Calculated properties

bare C54-TiSi2(001) versus amorphous SiO2 with 4.1 OH per nm², initial uptake of MoCl5 with no inhibitor, precursor at 10 Pa; transition-state theory on rev-vdW-DF2//r²SCAN+rVV10 (no better than guessing on published processes) (remark: this method missed its lab check on sticking probabilities; first steps on ideal surfaces, not a film's selectivity; one patch of a glass that a learned potential made; the slab has a lower form; this approach missed its lab check on selectivity; uptake on SiO2 may be too low; uptake on TiSi2(001) may be too high); log₁₀ of the uptake selectivity ratio, TiSi₂(001) over SiO₂, at 250 °C 2.0; log₁₀ of the uptake selectivity ratio, TiSi₂(001) over SiO₂, at 400 °C 2.5; log₁₀ of the uptake selectivity ratio, TiSi₂(001) over SiO₂, at 550 °C 2.8